Relaxed structures from a DFT study of the aqueous cleavage of the Si-Si bond of Si(OH)3-Si(GeH3)3 (a cluster model of SiGe) by OH⁻; 3 further explicit waters

They can include metastable forms and fragments. Learned potentials proposed many of the starting structures.

The reactants' complex (3 Ge, 19 H, 7 O and 2 Si atoms, charge -1, singlet), relaxed in B3LYP-D4 in a continuum of water:
31
pbc="F F F"
O -0.491 -0.938 2.473
Si 0.201 0.128 1.405
O -0.62 1.482 1.202
O 1.712 0.327 2.066
Si 0.447 -0.972 -0.665
Ge 1.609 0.351 -2.284
Ge -1.673 -1.5 -1.639
Ge 1.656 -3.022 -0.438
O 3.077 2.327 0.747
O -3.164 1.192 0.68
O 0.681 3.411 0.01
O -3.225 -1.102 2.151
H -1.47 -1.049 2.395
H 0.58 3.261 -0.943
H 2.27 1.013 1.626
H 0.887 1.692 -2.552
H 3.051 0.683 -1.836
H 1.718 -0.385 -3.641
H -2.554 -2.332 -0.681
H -1.514 -2.316 -2.943
H -2.463 -0.22 -1.999
H 3.08 -2.773 0.112
H 0.949 -3.987 0.543
H 1.809 -3.769 -1.783
H 3.459 1.926 -0.049
H -2.174 1.336 0.843
H -3.23 0.961 -0.259
H 0.139 2.674 0.446
H 2.261 2.792 0.423
H -3.693 -0.918 2.979
H -3.317 -0.272 1.613

The products' complex (3 Ge, 19 H, 7 O and 2 Si atoms, charge -1, singlet), relaxed in B3LYP-D4 in a continuum of water:
31
pbc="F F F"
O -2.874 0.153 -3.418
Si -1.706 0.176 -2.231
O -0.319 0.546 -3.08
O -1.479 -1.363 -1.677
Si 1.341 -0.149 0.849
Ge 2.1 -1.771 -0.731
Ge 2.827 1.719 0.891
Ge 1.138 -1.147 3.008
O -2.111 1.237 -1.127
O -0.487 3.277 -0.67
O -2.234 -1.96 0.887
O -2.753 0.661 1.317
H -2.735 -0.47 -4.146
H 0.521 0.314 -2.659
H -1.745 -1.582 -0.751
H 2.1 -1.199 -2.165
H 1.215 -3.034 -0.715
H 3.546 -2.198 -0.397
H 4.285 1.263 1.113
H 2.457 2.705 2.02
H 2.762 2.485 -0.449
H 0.193 -2.369 2.961
H 0.571 -0.145 4.035
H 2.511 -1.633 3.519
H 0.006 0.341 0.435
H -1.076 2.486 -0.86
H 0.416 2.952 -0.8
H -1.483 -2.248 1.429
H -2.416 -1.025 1.171
H -2.492 0.903 0.364
H -2.078 1.072 1.877

An intermediate (3 Ge, 19 H, 7 O and 2 Si atoms, charge -1, singlet), relaxed in B3LYP-D4 in a continuum of water:
31
pbc="F F F"
O -0.495 1.482 -2.764
Si 0.157 1.123 -1.238
O 1.168 2.194 -0.391
O -1.219 1.962 -0.477
Si -0.442 -0.942 -0.226
Ge 0.414 -1.139 2.004
Ge 0.36 -2.904 -1.339
Ge -2.806 -1.244 0
O 1.654 0.412 -1.966
O 0.896 2.754 2.315
O 3.653 -0.413 -0.325
O -1.845 2.114 2.12
H 0.061 1.197 -3.503
H 2.107 2.027 -0.558
H -2.052 1.781 -0.935
H -0.413 -0.332 3.03
H 1.876 -0.646 2.116
H 0.404 -2.612 2.481
H 1.898 -3.046 -1.248
H -0.249 -4.195 -0.741
H 0.003 -2.898 -2.846
H -3.175 -2.683 0.437
H -3.543 -0.983 -1.337
H -3.421 -0.285 1.045
H 1.5 -0.295 -2.609
H -0.058 2.556 2.43
H 1.037 2.565 1.359
H 3.216 -0.64 0.51
H 2.91 -0.135 -0.921
H -1.631 2.02 1.15
H -1.965 1.203 2.429

An intermediate (3 Ge, 19 H, 7 O and 2 Si atoms, charge -1, singlet), relaxed in B3LYP-D4 in a continuum of water:
31
pbc="F F F"
O 2.938 -1.444 0.496
Si 1.786 -1.498 -0.67
O 2.252 -2.728 -1.63
O 1.748 -0.048 -1.416
Si -0.578 0.688 1.752
Ge -0.927 1.034 4.114
Ge 1.362 2.12 1.555
Ge -2.165 2.327 0.968
O 0.288 -1.87 -0.085
O 0.455 -3.279 -3.587
O -1.492 -1.882 -2.196
O -0.629 0.75 -2.41
H 2.973 -0.646 1.046
H -0.337 -2.815 -3.225
H -2.391 -2.207 -2.036
H 0.163 0.344 4.986
H -2.269 0.434 4.628
H -0.944 2.512 4.612
H 1.451 3.34 2.524
H 1.529 2.739 0.138
H 2.698 1.35 1.795
H -3.646 1.887 1.158
H -2.04 2.575 -0.568
H -2.102 3.759 1.584
H -0.099 -1.177 0.536
H 1.644 -2.965 -2.379
H 0.881 0.286 -1.772
H -1.106 -0.111 -2.381
H -1.006 -1.983 -1.343
H 0.664 -2.816 -4.413
H -1.102 1.323 -1.782
